With PBEsol on HSE06 geometries, we obtain for the complex formed by titanium incorporated on the magnesium sublattice and nitrogen incorporated on the oxygen sublattice in rocksalt magnesium oxide (charge +2, spin 1/2, about C2v symmetry, nucleus: Mg with 5 O at 2.03 to 2.17 Å and 1 N at 2.18 Å, 2.18 Å from the atom with the most spin, mean of 4 alike) a ²⁵Mg NQCC of 2.29 MHz and a local spin population from Voronoi analysis of 0.009 electrons.